Computed values

With DFT (PBEsol), we obtain for a (11-20) slab of CoAl in R-3m (slab thickness = 6.7 Å) a D(E) averaged from about 0.2 eV below to about 0.2 eV above E<sub>F</sub> of 1.019 states/eV per atom, a spin polarization P close to the Fermi level of -41.65 % and a max. atomic spin moment m<sub>s</sub> of 1.046 μ_B.
Calculations on a (001) slab of Ag<sub>2</sub>Ni<sub>3</sub>Sn<sub>2</sub> in C2/m (slab thickness = 5.0 Å) with DFT (PBE) yield a D(E) averaged from about 0.2 eV below to about 0.2 eV above E<sub>F</sub> of 0.872 states/eV per atom.
With DFT (PBE), we obtain for the (11-20) surface of hexagonal MnNiGe in P63/mmc (8.2 Å film) a D(E) averaged from about 0.2 eV below to about 0.2 eV above E<sub>F</sub> of 0.781 states/eV per atom, a spin polarization P close to the Fermi level of -33.58 % and a max. atomic spin moment m<sub>s</sub> of 3.157 μ_B.
With DFT-LDA, we obtain for Cu<sub>2</sub>Ni<sub>3</sub>Sn<sub>2</sub> in C2/m a D(E) averaged from about 0.2 eV below to about 0.2 eV above E<sub>F</sub> of 0.611 states/eV per atom.
Calculations on a thin film exposing the (11-20) face of HfB<sub>2</sub> (ca. 8 Å thick) with WC yield a D(E) averaged from about 0.2 eV below to about 0.2 eV above E<sub>F</sub> of 0.443 states/eV per atom.
Calculations on a (001) slab of C54 TiGe<sub>2</sub> in Fddd (slab thickness = 4.4 Å) with DFT (PBE) yield a D(E) averaged from about 0.2 eV below to about 0.2 eV above E<sub>F</sub> of 0.645 states/eV per atom.
Calculations on a (11-20) slab of AlTaCSi in R3m (slab thickness = 9.2 Å) with revPBE yield a D(E) averaged from about 0.2 eV below to about 0.2 eV above E<sub>F</sub> of 0.325 states/eV per atom.
Calculations on a (110) slab of fcc Ir (slab thickness = 16.3 Å) with r²SCAN+rVV10 yield a D(E) averaged from about 0.2 eV below to about 0.2 eV above E<sub>F</sub> of 1.137 states/eV per atom.
With WC, we obtain for a (110) slab of rock salt TiN (slab thickness = 10.3 Å) a D(E) averaged from about 0.2 eV below to about 0.2 eV above E<sub>F</sub> of 0.428 states/eV per atom.
Calculations on WMoN in P2/m with r2SCAN meta-GGA yield a D(E) averaged from about 0.2 eV below to about 0.2 eV above E<sub>F</sub> of 0.523 states/eV per atom.
Calculations on a (11-20) slab of ZrNbN<sub>2</sub> in P-6m2 (slab thickness = 7.7 Å) with r2SCAN meta-GGA yield a D(E) averaged from about 0.2 eV below to about 0.2 eV above E<sub>F</sub> of 0.545 states/eV per atom.
With DFT (PBE), we obtain for a (100) slab of YbBiSb in Amm2 (slab thickness = 11.4 Å) (remark: doubtful) a D(E) averaged from about 0.2 eV below to about 0.2 eV above E<sub>F</sub> of 1.187 states/eV per atom.